Computed values

Formula & Symmetry & Case & Method & Remark & Result \\
\hline
ScAl$_2$ & Fd$\bar{3}$m & substrate-free layer, 0.5 nm thick, parallel to the (100) plane, 5 atomic layers, symmetric Al termination & RPBE on rescaled r2SCAN geometries & - & N(E$_F$) 0.406 states/(eV atom) \\
β-gallium oxide & - & gallium-site calcium neighboring a missing oxygen atom, charge +2, spin 1/2, on the Ga site with 4 O at a mean 1.84 Å and the O site with 3 Ga at a mean 1.91 Å, about C1 symmetry, nucleus: Ga with 4 O at 1.81 to 1.90 Å, 1.9 Å from the atom with the most spin & HSE06 hybrid DFT & the isotropic part lacks core polarization & isotropic hf interaction constant a of ⁶⁹Ga -73.0 MHz; anisotropic part (A∥ − a$_{iso}$)/2 of the ⁶⁹Ga hyperfine interaction -1.22 MHz \\
polar Pca2₁ Hf$_{0.5}$Zr$_{0.5}$O$_2$ containing Eu on 6.25% of cation sites together with compensating O-site vacancies on 1.56% of O sites & - & unstressed, a single quasi-random Hf$_{15}$Zr$_{15}$Eu$_2$O$_{63}$ supercell, uniform P reversal in which polar and spacer layers trade places & r2SCAN+rVV10 & not checked against measurements & energy barrier for polarization reversal 49.1 meV per formula unit; ΔE(reversed − initial), same dopant site occupancy 19.9 meV per formula unit; spontaneous polarization P$_s$ (half the switched charge along c) 48.3 μC/cm² \\
Ru substituting for Cu at the coincidence interface of Al-terminated θ-CuAl2(001) with N-terminated WC-type TaN(0001) & - & one solute atom per 1.08 nm², matched at 3:15 surface cells, rotated by 15°, TaN strained by 0.1% and -3.7% & r2SCAN meta-GGA & not checked against measurements; an idealized interface, with no sites tried inside the TaN & solute segregation energy to the energetically preferred site from a substitutional site in bulk CuAl$_2$ (negative if bound) -0.35 eV \\